First-principles data

Q: What does the bands' velocities (r2SCAN, with PBEsol's spin-orbit correction) give for tetragonal SSeTa5 (I4mm) (spin-orbit: if heavy)?
A: The plasma frequency (r2SCAN, with any SOC correction) is 3.32 eV.